First-principles data

Task: estimate the RPBE//rev-vdW-DF2 result for the reaction Ni(CH2CHCH2)(Cp)* + H* → Ni(CH2CHCH2)* + CpH* on Ni(111) (remark: this method puts whole depositions too far uphill).
Answer: reaction energy with each species adsorbed separately -0.77 eV

Task: estimate the r2SCAN+rVV10 result for a bilayer of α-In2Se3-type Ga2Se3 (fourfold side down) midway between AbBcA BcCaB and AbBcA CaAbC stacking (sites labeled bottom to top, uppercase for anions and lowercase for cations) (remark: not checked against measurements).
Answer: energy relative to AbBcA BcCaB stacking 17.50 meV per unit cell, spacing of the atomic planes bounding the van der Waals gap 3.372 angstrom and ΔV (top vacuum − bottom vacuum) -2490.4 mV

Q: What does r2SCAN+rVV10 give for TaF5 adsorbed on Ru(0001)-(2×2)-O with 0.25 ML O in hcp hollows (molecular adsorption, coverage 0.99 nm⁻²) (remark: not checked against measurements; counts from the monomer, though the vapour can be largely dimers)?
A: The adsorption energy (negative if bound) is -1.67 eV.

Q: What does LAK on r2SCAN geometries give for an O atom (bonded to 4 In; 2.72 Å from the defect) at interstitial H (charge -1; as a hydroxyl; nearest metals Zn at 2.4 Å, In at 2.6 Å, In at 2.8 Å, In at 2.9 Å and In at 3.1 Å) in In-Ga-Zn oxide (amorphous, 5:1:6 metal atomic ratio) (remark: such values missed their lab check; a learned potential made the glass; metals trap two of the electrons, and in HSE06 such forms are almost never as stable as charge +1; includes a lasting rearrangement of the glass)?
A: The NQCC C_Q for ¹⁷O is 2.45 MHz.

Task: estimate the r²SCAN result for diffusion of the Sb_Si-V_Si complex in silicon (path: the lowest for long-range travel, charge +1).
Answer: migration energy barrier 0.98 eV

Q: What does B2GP-PLYP-D3(BJ)//ωB97X-D3(BJ) give for gaseous Os(OH)⁻ (quintet, anion of: hydroxoosmium)?
A: The triplet–quintet electronic energy gap, E(triplet) − E(quintet) is 0.45 eV.

Q: What does optB88-vdW//rev-vdW-DF2 give for adsorbed Al(N(CH3)2)2Cl on the Al-terminated (110) surface of γ-TiAl (remark: the same calculation in rev-vdW-DF2 missed its lab check)?
A: The adsorption energy E_ads (negative = bound) is -2.88 eV and the reaction energy of formation from solid aluminum and the gases CH4, NH3, HCl and H2 is -1.01 eV.

Task: estimate the r2SCAN on r2SCAN+rVV10 geometries result for a surface N atom (bonded to 3 Si, and to Hf of the adsorbate; 1.2 Å below the adsorbate-free surface's top heavy atom) beside the adsorbed product of the step N-H* + N-Hf(NMe2)3* → (N)2Hf(NMe2)2* + HNMe2 (earlier: Hf(NMe2)4 binds at N-H and loses NMe2 as HNMe2) on (0001) face of beta-Si3N4 bearing 6.0 NH2 and 6.0 NH species per square nanometre (areal coverage of 0.67 per square nanometer) (remark: the product may have lower forms).
Answer: N Bader charge (ground state) -2.29 e and Bader charge on N in the core-hole state, including the charge of the hole -1.72 e

Q: What does RPBE on r2SCAN geometries give for Mn_i migration in cubic hafnium nitride (Fm-3m) (remark: not checked against measurements)?
A: The 3D migration barrier is 0.71 eV and the highest saddle-point energy along the Mn diffusion path relative to bulk Mn is 7.87 eV.

Q: What does r²SCAN give for a Sc-for-Al substitution in corundum (alumina) (zero net charge)?
A: The off-center displacement of Sc is 0.11 angstrom.

Q: What does RPBE//r2SCAN+rVV10 give for the reaction P (second layer) + Si (top layer) → P (top layer) + Si (second layer) (direct exchange between the top two layers; the two bonded atoms swap places directly, with no adatom or vacancy to help) on clean Si(001)-2×1 (2.36 nm² cell) (remark: not checked against measurements; a bare dimer is flat rather than buckled in some state; a structure isn't fully relaxed; its electronic state is in doubt)?
A: The ΔE‡_rev is 1.69 eV.

Task: estimate the scalar-relativistic r2SCAN result for a free pair of neutral boron and tantalum atoms (sign convention: + for a positive Ta end, state: lowest found).
Answer: dipole moment with the atoms 1.6 Å apart 3.02 D and dipole moment with the atoms 1.8 Å apart 3.24 D

Task: estimate the PBE0-D3(BJ)//ωB97X-D3(BJ) result for the gas-phase dissociative electron attachment e⁻ + SiH2(nPr) → SiH(nPr)⁻ + H (remark: not checked against measurements).
Answer: thermochemical threshold at 0 K 2.05 eV

Task: estimate the RPBE-D3//r2SCAN+rVV10 result for H2O adsorbed on amorphous Ta2O5 with 4.7 OH per nm² (coverage 0.79 per nm², intact) (remark: not checked against measurements; one small patch, and a learned potential made the glass; the surface is metastable, as it has a lower form).
Answer: adsorption energy (negative if bound) -0.65 eV

Task: estimate the HSE06 on r2SCAN geometries result for an O atom (bonded to 3 Ga; 3.91 Å from the defect) at an O vacancy (charge 0; the missing O was bonded to 4 Ga; nearest metals Ga at 1.5 Å, Ga at 1.8 Å, Ga at 2.3 Å, Ga at 2.3 Å and Ga at 3.4 Å) in amorphous Ga2O3 (remark: such values missed their lab check; a learned potential made the glass).
Answer: NQCC C_Q for ¹⁷O 6.10 MHz

Task: estimate the transition-state theory on HSE06-D3(BJ)//r2SCAN+rVV10 result for the reaction HfCl4 → HfCl3* + Cl* at a full inhibitor layer of HCOOH (bound by HCOOH + OH* → CHO2* + H2O; 6.7 per nm²), less one molecule per cell, on amorphous HfO2 with 6.7 OH per nm² (1.19 nm² cell, gas at 10 Pa) (remark: not checked against measurements; from a constrained structure, not a true saddle; one patch of a glass that a learned potential made; other bonds change too; with estimated vibrations).
Answer: log10 of the backward rate constant (s⁻¹) at 250 °C -0.7

Task: estimate the RPBE ΔSCF on r2SCAN+rVV10 geometries result for a C atom (in CO; bonded to O, and to Ir of the surface) of reacted COS (split into CO (on Ir) and S (on Ir)) on Ir(111)-(2×2) with 0.25 ML of O in fcc sites (areal coverage of 0.98 per square nanometer) (remark: its lab check passed, but had no case like this; other products may be lower).
Answer: binding energy Eb of the carbon 1s level with respect to the Fermi energy after calibration to one experimental line 285.92 eV

Q: What does HSE give for the vacancy-vacancy pair (V_O–V_Zn) in zinc oxide (ground-state structure at each charge state q) (remark: not checked against measurements)?
A: The minimum principal component of the elastic dipole tensor, charge state +2, Fermi level at the valence band maximum (positive for expansion) is 11.7 eV, the intermediate principal double-force moment of the defect (elastic dipole, positive = expansive), charge +2, Fermi level at the top of the valence band is 15.5 eV and the largest eigenvalue of the defect force-dipole tensor at charge +2, with the Fermi level at the valence band edge (positive when the defect expands the lattice) is 16.0 eV.

Task: estimate the LAK on r2SCAN geometries result for an In atom (bonded to 5 O at 2.10 to 2.26 Å) in In-Ga-Zn oxide (amorphous, 2:2:1 metal atomic ratio) (sample 8, generated by quenching, no defect introduced) (remark: such values missed their lab check, which had only other elements; a learned potential made the glass).
Answer: QCC C_Q for In-115 193 MHz

Task: estimate the RPBE//rev-vdW-DF2 result for SiH3N(CH3)2 adsorbed on Si-terminated NiSi2(111) (remark: the same calculation in rev-vdW-DF2 missed its lab check).
Answer: adsorption energy E_ads (negative = bound) 0.16 eV and formation energy referenced to gas-phase CH4, NH3, SiH4 and H2 2.29 eV

Q: What does LAK on r2SCAN geometries give for an O atom (bonded to 1 In and 2 Zn; 3.61 Å from the defect) at interstitial H (charge +1; as a hydroxyl; nearest metals In at 2.5 Å, In at 2.6 Å, Zn at 2.7 Å, In at 2.8 Å and Zn at 2.8 Å) in In-Ga-Zn oxide (amorphous, 1:1:2 metal atomic ratio) (remark: such values missed their lab check; a learned potential made the glass)?
A: The NQCC C_Q for ¹⁷O is -2.17 MHz.

Q: What does r2SCAN ΔSCF on r2SCAN+rVV10 geometries give for a Cl atom (in ClSn; bonded to Sn, and to 2 Cu of the surface) of reacted SnCl4 (split into Cl2Sn (on Cu) and 2 × Cl (on Cu)) on bare Cu(111) surface (areal coverage of 1.14 per square nanometer) (remark: not checked against measurements; other products may be lower)?
A: The Cl 2p3/2 CLS vs. Sn-bonded Cl in gas-phase SnCl4 (WF of the adsorbate-free surface added) is -3.15 eV, the initial-state Cl 2p3/2 chemical shift referenced to Sn-bonded Cl in the free SnCl4 molecule, after adding the surface's pre-adsorption work function is -0.15 eV and the Cl 2p3/2 BE shift due to final-state effects, referenced to Cl bound to Sn in SnCl4 vapor (WF of the adsorbate-free surface added to the BE) is -3.00 eV.

Task: estimate the DLPNO-CCSD(T)/CBS//B3LYP-D4 plus ωB97M-V/SMD solvation result for the aqueous cleavage of the Si-N bond of Si(NH2)3-NHSiH3 (a cluster model of silicon nitride) by HCl (3 further explicit waters, etchant at 1 mol/L, its parts already together, associative path) (remark: this method missed its lab check).
Answer: Gibbs energy change ΔG for forming the prereaction complex from the separated reactants at 25 °C -35.3 kJ mol⁻¹, ΔG‡(TS1) vs. separated reactants (Si–Cl formation, 25 °C) 32.2 kJ mol⁻¹, free energy of the adduct intermediate relative to the isolated reactants at 25 °C 23.3 kJ mol⁻¹, ΔG‡(TS2) with respect to the separated reactants for Si–N bond scission at 25 °C 30.2 kJ mol⁻¹ and G(product complex) − G(separated reactants) at 25 °C -48.2 kJ mol⁻¹

Task: estimate the ωB97M-V without VV10//ωB97X-D3(BJ) result for gaseous GaCl2(OSiMe3) (name: dichloro(trimethylsiloxo)gallium).
Answer: net dipole moment 1.65 D